Formula  Space group  System  Functional  Remark  Result
MgZnCd₄Te₆  Cm  -  GGA-PBEsol  -  volume 33 Å³/atom
Si2CGe  Pmc21  (110) surface, 12.0 Å film  PBE+D3  doubtful: it includes the strain energy of another functional's geometry  specific surface energy 0.8 J/m^2
ordered In₀.₅Ga₀.₅S₀.₂₅Se₀.₇₅  P3m1  substitutional cadmium impurity at the gallium site (next to 1 Ga and 3 Se), 12.5% Cd  HSE  doubtful: the moment doesn't fit the electron count, so bands are partly filled on this k-mesh  theoretical largest spacing between adjacent energy levels near the Fermi level 0.952 eV; theoretical electronic gap between occupied and empty levels 0.000 eV; total magnetic moment per cell 0.500 μ_B; largest atomic spin magnetic moment 0.081 μ_B
Ta2Nb4O15  Cm  -  MACE-MPA-0 (machine-learned potential)  -  formation enthalpy -2.8 eV atom⁻¹
SnSi₂  I4/mmm  -  PW91+SOC  -  electronic DOS in a window of about ±0.2 eV centered on the Fermi energy 0.460 states/eV per atom; average Fermi velocity 12.29 10⁵ m/s
Cd₂MnS₃  Imm2  -  GGA-PBEsol  -  lattice parameter a 4.052 Å; lattice parameter b 12.10 Å; lattice parameter c 5.696 Å; theoretical density 4.472 g/cm3; ⟨dNN⟩ 2.424 Å; shortest nearest-neighbor distance 2.370 Å
SnSi2Ge3  P3m1  neutral Ge-on-Sn antisite, 24-atom cell  LDA  -  electronic DOS in a window of about ±0.4 eV centered on the Fermi energy 0.081 states/eV per atom
TaNbC2  P4/mmm  (110) surface, 6.7 Å film  GGA-PBEsol  doubtful  electronic DOS in a window of about ±0.2 eV centered on the Fermi energy 0.410 states/eV per atom